formula  space group  case  functional  remark  result
TiN(100) (clean surface)  -  reaction IiPr → C9H15N2* + H* (by C-H scission, on the surface's metal atoms; IiPr = 1,3-diisopropylimidazol-2-ylidene), 1.16 nm² periodic slab model  rev-vdW-DF2//r2SCAN+rVV10  r2SCAN+rVV10 missed its lab check on barriers; crowded by its periodic images  activation barrier (from the adsorbed state) 1.69 eV
ordered Hf0.5Zr0.5O2  #4  substitutional sulfur on the oxygen site (SO), ordered alloy, lattice site 2a, coordination shell Zr ×2, Hf ×1, O ×1 at avg. 2.21 Å, best-case growth for forming this defect, Δμ(S) = -0.11 eV, Δμ(O) = -2.95 eV w.r.t. the pure elements  r2SCAN with HSE06 band edges  not checked against measurements  formation energy with Fermi level at valence band top (charge +3) -2.07 eV; formation energy with Fermi level at valence band top (charge +2) -1.39 eV; formation energy with Fermi level at valence band top (charge +1) 0.76 eV; formation energy with Fermi level at valence band top (charge 0) 2.29 eV; formation energy with Fermi level in mid gap 2.29 eV
reaction of HF with Ge(SiH3)3–SiH3 (model compound for SiGe) that cleaves the Ge–Si linkage in aqueous solution  -  microsolvated by 3 additional H2O, c(etchant) = 1 mol/L, direct path without an adduct  PBE0-D3(BJ)/SMD//B3LYP-D4  this method missed its lab check  Gibbs energy of the reactant complex relative to the separated reactants (25 °C) 31.9 kJ/mol; Gibbs energy of the transition state relative to the separated reactants (Ge-F forms, Ge-Si breaks and 4 H transfers, 25 °C) 202.5 kJ/mol; Gibbs energy of the product complex relative to the separated reactants (25 °C) 65.4 kJ/mol
the reaction Ru(cymene)(tmm)* → Ru(CH2C(CH)CH2)(cymene)* + H* on Ru(0001) precovered with 5.0 H per nm²  -  1.59 nm² cell, cymene: p-cymene, tmm: trimethylenemethane  r2SCAN+rVV10//rev-vdW-DF2  the same calculation in rev-vdW-DF2 missed its lab check on clean surfaces' barriers; the search may have missed a lower arrangement of the layer; the clean surface's value is doubtful  energy of the transition state less that on the clean surface, both relative to the gas 0.33 eV
dissociative electron attachment to gas-phase ZrH3Cl yielding ZrH2Cl⁻ + H  -  -  PBE0-D3(BJ)//ωB97X-D3(BJ)  not checked against measurements; a ground state's spin is unsure  thermochemical threshold energy at 0 K 1.81 eV
bare tungsten(110)  -  tetrakis(dimethylamido)hafnium adsorbed on a full inhibitor layer of hexafluoroacetylacetone (enol) (bound by Hhfac → C5HO2F6* + ½ H2; 2.0 per nm²), less one molecule per cell,, 1.48 nm² periodic slab model  transition-state theory on rev-vdW-DF2//r2SCAN+rVV10  not checked against measurements; with estimated vibrations  Arrhenius activation energy of molecular desorption (250 °C) 1.25 eV; log10 of the rate constant of molecular desorption in s⁻¹ (150 °C) 8.8; log10 of the rate constant of molecular desorption in s⁻¹ (250 °C) 11.6
the (210) twin boundary in monoclinic HfO2  -  -  DFT (r2SCAN)  not checked against measurements; a lower structure may exist  grain boundary energy 1.608 J/m²; excess volume per area 0.06 Å
breaking of the Si-N bond of the SiN_x model cluster Si(NH2)(OH)2-N(SiH3)2 by the HF/H3O⁺ pair in water  -  3 extra explicit H2O, [preassociated etchant] = 1 M, associative mechanism  r2SCAN-D4/SMD//B3LYP-D4  this method missed its lab check  Gibbs energy of the reactant complex relative to the separated reactants (25 °C) -19.1 kJ/mol; Gibbs energy of the first transition state relative to the separated reactants (Si-F forms and H transfer, 25 °C) -7.3 kJ/mol; Gibbs energy of the first intermediate relative to the separated reactants (adduct, 25 °C) -43.6 kJ/mol; Gibbs energy of the second transition state relative to the separated reactants (H transfer, 25 °C) -20.4 kJ/mol; Gibbs energy of the second intermediate relative to the separated reactants (adduct, 25 °C) -48.2 kJ/mol; Gibbs energy of the third transition state relative to the separated reactants (Si-N breaks, 25 °C) -36.0 kJ/mol